Computed values

[Meep, on r2SCAN+U with the gap of VASP's G0W0@r2SCAN] Mn3Nb6O11 in P-3m1, gap: G0W0, wavelength: 193, period: 100, width: 30, height: 150: polarization extinction ratio (PER) of the wire grid at 193 nm = 33.6 dB, optical transmission through the wire-grid polarizer (WGP) at 193 nm = 29 %
[HSE] KNbO2(SeO4)·H2O in P2_1/c, temperature: 300: largest eigenvalue of the κl tensor at 300 K (HSE06 + BTE) = 1.22 W/(m·K), HSE06-BTE average κ_lat at 300 K with no isotope scattering = 1.12 W/(m·K), τ_4ph⁻¹/τ_tot⁻¹ for heat-carrying phonons at T = 300 K (HSE06, Boltzmann equation) = 24.0 %, Λ50 at 300 K (phonon BTE, HSE06) = 11.7 nm, 300 K lattice thermal conductivity (LTC) along a from the Peierls–Boltzmann equation using HSE06 = 1.14 W/(m·K), κph,b (300 K, HSE06 BTE) = 1.21 W/(m·K)
[the bands' velocities (r2SCAN, with PBEsol's spin-orbit correction)] SrSn3 in R-3m: r2SCAN plasma energy including any spin-orbit correction = 3.15 eV
[r²SCAN] Na3HgF7 in P1: shear modulus μ = 5 GPa, Young's modulus E = 14 GPa